{"compound": "surface reaction CH3C(C)CHC_ads → CH2C(C)CHC_ads + H_ads on single-crystal Ru(0001)", "method": "rev-vdW-DF2", "C-H distance in the transition state (breaking bond) [Å]": 1.47, "magnitude of the transition state's imaginary frequency (rigid slab) [cm-1]": 713, "net Bader charge on the adsorbate in the transition state [e]": -1.04, "zero-point correction to the forward barrier [eV]": -0.16}